formula	space group	theory	bulk modulus [GPa]
tetragonal PdCo2Fe	P4mm, No. 99	PET-OMat-S (machine-learned potential)	166
tetragonal InMg9Si2	P4/mmm, No. 123	SevenNet-0 (machine-learned potential)	40
monoclinic ordered In0.5Ga0.5S	C2/c, No. 15	r²SCAN	22
monoclinic Zn6S3TeSe2	C2, No. 5	PET-OMat-S (machine-learned potential)	58
tetragonal AlCu2Pt	P4/mmm, No. 123	PBEsol	187
BaCdO2	P3121	PET-OMat-S (machine-learned potential)	68
β1-AlCu3	-	PBEsol	154
tetragonal Al3PAs2	I-4m2, No. 119	GFN1-xTB (tight binding)	68